First-principles data

Formula & Space group & System & Method & Remark & Result \\
\hline
reaction WCl$_5$* + H* → WCl$_4$* + HCl* on Si-terminated tetragonal WSi$_2$(112) precovered with 7.2 H per nm² & - & simulation cell of 1.24 nm² in the surface plane & RPBE//rev-vdW-DF2 & the layer rearranges into a higher form than its reference, and a lower one may exist; the barrier may be too low, as DFT didn't follow the whole path; DFT didn't follow the whole path & transition-state energy relative to the separately adsorbed reactants 1.46 eV \\
rutile SnO$_2$ & P4$_2$/mnm, No. 136 & Ca$_{i}$ diffusion, path: the lowest for long-range travel along one line, charge +2 & DFT-r2SCAN & not checked against measurements & diffusion barrier 0.20 eV; migration volume ΔV$_m$ = ∂E$_m$/∂P 0.1 Å3; rate of change of the diffusion barrier with equibiaxial tensile strain in the (001) plane -35 meV/%; slope of the hopping barrier versus tensile strain for uniaxial loading along [100] -7 meV/% \\
AlN(10-10) (bare) & - & band of the antisymmetric Al-N stretch of N bonded to three Al and Hf (the 3rd highest in wavenumber of 3 such; one mode per cell) at the reacting site after the step Hf(NMe2)4 → Hf(NMe2)3* + NMe2*, lateral cell size 0.9 nm² & HSE06-D3(BJ) & the product may have lower forms & average length of the stretching bonds 1.912 angstrom \\
the reaction SiClI2* → SiI2* + Cl* on Mo/Si-terminated tetragonal MoSi2(110) & - & - & rev-vdW-DF2 & not checked against measurements & reaction energy with each species adsorbed separately 0.01 eV \\
amorphous GaZnO_x (Ga/Zn = 1/2) & - & Zn atom (with a share of the trapped electrons; neighbours O at 2.01, 2.04 and 2.08 Å; nearest metal Zn at 2.50 Å; 1.87 Å from the defect) at an O vacancy with one H 3.9 Å away (charge -1; as H on metal; the missing O was bonded to 4 Zn; the metals nearest to the vacant site are Zn at 1.6 Å, Zn at 1.8 Å, Zn at 1.9 Å, Zn at 2.1 Å and Zn at 2.9 Å) & LAK on r²SCAN geometries & such values missed their lab check; a learned potential made the glass; it may ionize in a larger cell; metals trap two of the electrons, and in HSE06 such forms are almost never as stable as charge +1 & ⁶⁷Zn quadrupolar coupling constant C_Q -17.2 MHz; η (EFG) 0.88 \\
monoclinic HfO$_2$ & P2$_1$/c, No. 14 & F$_{O}$–Ti$_{Hf}$, charge -1, spin 1, on the O site with 3 Hf at a mean 2.08 Å, about C1 symmetry, nucleus: O with 3 Hf at 2.10 to 2.19 Å and 1 Ti at 2.23 Å, 2.23 Å from the atom with the most spin & DFT-HSE06 & - & ¹⁷O A-tensor eigenvalue of smallest magnitude -0.12 MHz; intermediate-magnitude principal value of the ¹⁷O hyperfine tensor 2.17 MHz; principal component of A(¹⁷O) with the largest absolute value 3.38 MHz; core-polarization contribution to the ¹⁷O isotropic hyperfine coupling constant 0.57 MHz \\
α-Ga2O3 (R-3c) with Si on 1.56% of the Ga sites (6.5×10²⁰ cm⁻³) & - & periodic array of neutral dopants, at the undoped r2SCAN lattice & DFT-r2SCAN & not checked against measurements & ⟨Δa/a⟩ expected on full cell relaxation 0.024 %; c-axis lattice strain upon cell relaxation 0.033 %; lattice strain perpendicular to the c axis upon cell relaxation 0.020 %; lattice strain Δa/a$_0$ normalised by the number of dopant atoms per unit volume 0.37 Å3; calculated band gap change due to dopant-induced lattice strain alone -0.008 eV \\
Si(100) (2×1) surface with two H per dimer, one on each dimer atom & - & reaction Si-H* + Co(iPr-amd)2 → Si-Co(iPr-amd)* + HiPr-amd (ligand exchange on a hydrogen-ended surface; iPr-amd = N,N'-diisopropylacetamidinato), 1.18 nm² slab cell & r²SCAN+rVV10 & not checked against measurements; a structure isn't fully relaxed & E$_{ads}$ before reaction (negative = bound) -0.80 eV; reaction energy with both reactants and products at infinite separation 0.51 eV; reaction energy at the most stable site found, from separated reactants to separated products 0.05 eV; reaction energy to the adsorbed product state, referenced to the separated reactants, before desorption -1.05 eV \\
fourth transition state for breaking the Si-N bond of SiF$_3$-N(CH$_3$)$_2$ by HF$_2$⁻ in water, with SiF$_3$-N(CH$_3$)$_2$ as a cluster model of SiCN & - & 3 further explicit waters, etchant at 1 mol/L, associative path; at this point: Si-N breaks & B3LYP-D4/C-PCM & - & Si–N(leaving group) distance 2.864 angstrom; unsigned wavenumber of the imaginary mode 85 cm⁻¹ \\
an O vacancy with added 2 H near the interface of SiO2 on the polar faces of Al0.25Ga0.75N & - & 1.0 Å into the amorphous SiO2 from interface 1, the metal face, (0001), of Al0.25Ga0.75N against SiO2 & DFT-HSE06 & one site in one model; includes a wider rearrangement of the stack; the passivant doesn't stay bonded at the defect; not checked against measurements & energy released on binding 2 free H atoms, E$_F$ = E$_{VBM}$ of Al$_{0.25}$Ga$_{0.75}$N 8.27 eV \\
Aurivillius-phase SrBi2Ta2O9 & Cmc21 & Pt on Sr's site & DFT-HSE06 & a further charge may be stable & q$_{max}$ (stable charge states) 2 e; lower end of the stable charge-state range -2 e \\
Ca,Ta-codoped polar orthorhombic ZrO$_2$ (Pca2₁) with 6.25% Ca and 12.5% Ta on the cation sites & - & fully relaxed, one Zr$_{26}$Ta$_4$Ca$_2$O$_{64}$ special quasirandom structure (SQS), single-domain, x_1 along the long axis and x_3 along P, with P referenced to fluorite & DFT (LDA) & not checked against measurements & piezoelectric charge constant d33 -2.2 pm/V; piezoelectric charge constant d31 -1.1 pm/V; piezoelectric charge constant d32 -2.9 pm/V; piezoelectric charge constant d15 -0.8 pm/V; piezoelectric charge constant d24 11.5 pm/V; d$_{33,f}$ with in-plane substrate clamping, along c -3.67 pm/V \\
amorphous GaZnO_x (Ga/Zn = 1/1) & - & O atom (bonded to 3 Zn at 1.88 to 1.94 Å), quenched structure 8, no defects & LAK on r²SCAN geometries & such values missed their lab check; a learned potential made the glass & ¹⁷O quadrupole coupling constant (C_Q) 5.47 MHz \\
amorphous InZnO_x (In/Zn = 2/1) & - & Zn atom (bonded to 4 O; 3.63 Å from the defect) at an O vacancy holding two H (charge 0; as two H on metals; the missing O was bonded to 4 In; nearest metals In at 1.7 Å, In at 2.4 Å, In at 2.4 Å, In at 2.8 Å and Zn at 3.7 Å) & HSE06 on r²SCAN geometries & such values missed their lab check; a learned potential made the glass; includes a lasting rearrangement of the glass & ⁶⁷Zn quadrupolar coupling constant C_Q 29.8 MHz \\
H_i in the interface region of HfO$_2$ on In-terminated InP(001) & - & 4.5 Å into the InP from interface 2, the lower cation-terminated (001) face of InP against HfO2, bonded to 1 H at charge +1, bonded to 1 In at charge -1, Fermi level at the VBM of InP, against H2 molecules & HISS & one site in one model; the defect moves or rebonds away from this site; its depth differs with its charge; not checked against measurements & ΔE$_f$, charge state +1 -1.83 eV \\
hydroxylated wurtzite ZnO(10-10), with 3.0 terminal OH, 3.0 bridging OH and 3.0 H2O per nm² & - & reaction O-H* + Ta(NMe2)5 → O-Ta(NMe2)4* + HNMe2 (first ligand exchange), 1.34 nm² cell & r²SCAN+rVV10 & this method missed its lab check on barriers; a barrierless path may exist; the path ends above the lowest product, and the step's own rise may be far lower & energetic span δE, max(E$_j$ − E$_i$) with state j after state i, desorption included 0.95 eV \\
Nb at the coincidence interface of Cu(111) with Ti-terminated TiN(111) & - & one solute atom per 0.66 nm², matched at 4:3 surface cells, rotated by 30°, TiN strained by -2.4% and -2.4% & DFT-PBEsol & the same calculation in r2SCAN missed its lab check; an idealized interface, with no sites tried inside the TiN; the conductor would break within itself first & Rice-Wang change in cleavage work per impurity atom (negative when embrittling), impurity left on the Cu side of the cleaved interface 0.51 eV \\
amorphous GaZnO_x (Ga/Zn = 1/5) & - & H atom (of a hydroxyl; nearest O at 0.980 and 1.84 Å; its O has Zn at 2.01 Å (which has 4 O), Zn at 2.03 Å (3 O), Zn at 2.06 Å (4 O)) at interstitial H (charge -1; as a hydroxyl; nearest metals Zn at 2.4 Å, Zn at 2.5 Å, Zn at 2.5 Å, Zn at 2.6 Å and Ga at 2.8 Å) & DFT-r2SCAN & such values missed their lab check, which had only other elements; a learned potential made the glass; metals trap two of the electrons, and in HSE06 such forms are almost never as stable as charge +1; includes a lasting rearrangement of the glass & ²H quadrupole coupling constant C_Q 0.245 MHz; η (EFG) 0.00 \\
the aqueous conversion of [Zr(C3H4O3)(H2O)6]²⁺ (square antiprismatic, singlet, ligand bound by 1 alcohol O and 1 carboxyl O) to [Zr(C3H5O3)(OH)(H2O)4]²⁺ (pentagonal bipyramidal, singlet, ligand bound by 1 alcohol OH and 1 carboxyl O, protonated at coordinated alcohol O) & - & balanced by liquid water; ligand, in any protonation state: L-lactate & ωB97M-V/SMD//B3LYP-D4 with no outer waters & not checked against measurements & ΔG⦵ at 25 °C -1.4 kJ/mol \\
W at the coincidence interface of Cu(111) with two sheets of graphene & - & one solute in every 0.66 nm², 12:13 surface cells coincident, 16.1° twist, graphene lattice strained by -1.5% and -1.5% & RPBE+D4 & the same calculation in r2SCAN missed its lab check; an idealized interface, with no sites tried inside the graphene & Rice-Wang strengthening potency per solute atom for solute remaining on graphene after fracture (negative for an embrittler) 5.74 eV \\
sapphire (Al$_2$O$_3$) & - & Ge$_{Al}$–Si$_{Al}$, charge +1, spin 1/2, about C1 symmetry, nucleus: Ge with 5 O at 1.87 to 2.14 Å, part of the defect and with the most spin & r²SCAN on HSE06 geometries & this charge is never the stable one; the isotropic part lacks core polarization & ⁷³Ge Fermi contact hyperfine interaction -1535 MHz; ⁷³Ge dipolar hyperfine constant T (A∥ = a$_{iso}$ + 2T) -3.10 MHz \\
β-Si$_3$N$_4$(0001) terminated by 6.0 NH$_2$ and 6.0 NH per nm², dosed with 5.3 HCl per nm² & - & one impact of a neutral 50 eV Ar atom, θ = 0°, aim point 0.1 Å from the topmost Si atom, impact parameters 1.22 Å to H at 4.1 Å above the top and 0.33 Å to H at 3.1 Å above the top, T = 0 K, depth positive below the host's topmost atom and negative above & r²SCAN molecular dynamics & the total energy wasn't well conserved; one trajectory, not a mean & kinetic energy of the projectile at t = 24.3 fs 24.25 eV; kinetic energy of the projectile at t = 30.1 fs 20.76 eV; kinetic energy of the projectile at t = 63.2 fs 10.67 eV; kinetic energy of the projectile at t = 150.1 fs 1.11 eV; kinetic energy of the projectile at t = 273 fs 2.20 eV; kinetic energy of the projectile at t = 379.4 fs 1.34 eV \\
amorphous In-Ga-Zn-O (In:Ga:Zn = 10:1:1) & - & O atom (bonded to 2 In and 2 Zn; 3.11 Å from the defect) at interstitial H (charge -1; as H on metal; nearest metals In at 1.9 Å, In at 2.1 Å, Ga at 2.3 Å, Ga at 2.6 Å and In at 2.8 Å) & LAK on r²SCAN geometries & such values missed their lab check; a learned potential made the glass; usually not the lowest form at this charge; the sign means little, as η is near 1 & ¹⁷O quadrupole coupling constant (C_Q) -2.74 MHz \\
H/Si$_{0.5}$Ge$_{0.5}$(100)-(2×1) at a coverage of one H on each dimer atom & - & etch step (*Si)2GeH2 → the surface without it + GeH2(g) (GeH2 leaving; once the site has reacted with 1 H2), at the Ge that starts bonded to H at 1.53, H at 1.54, Si at 2.39 and Si at 2.40 Å, whose 2.40 Å bond breaks, whose 2.39 Å bond breaks, 1.22 nm² cell & r²SCAN+rVV10 & its k-points omit Γ, so the gap may be too wide; one random arrangement of the alloy & E$_{HOMO}$ (slab, before reaction, vs. vacuum) -5.06 eV; lowest unoccupied orbital energy of the initial slab on the absolute vacuum scale -3.34 eV; E$_{HOMO}$ − E$_{vac}$ of the slab (after the step, any gaseous product desorbed) -5.16 eV; lowest unoccupied energy level of the slab relative to vacuum after the reaction step and removal of any gaseous product -4.44 eV \\